DFT-LDA run on CoNiAl₂ [P2₁] finished: electronic DOS in a window of about ±0.2 eV centered on the Fermi energy = 0.760 states/eV per atom
DFT (PBEsol) run on (101̄0)-oriented PdAu surface [R3̄m], 5.7 Å thick layer finished: electronic DOS in a window of about ±0.2 eV centered on the Fermi energy = 0.988 states/eV per atom
r2SCAN+D3(BJ) run on (101̄1)-oriented Cu₂Al₃ surface [R3̄m], 7.3 Å thick layer (remark: doubtful) finished: electronic DOS in a window of about ±0.2 eV centered on the Fermi energy = 0.233 states/eV per atom
DFT-LDA run on CrB-type calcium monosilicide finished: electronic DOS in a window of about ±0.2 eV centered on the Fermi energy = 0.468 states/eV per atom, Fermi-surface average of v_F = 3.694 10⁵ m/s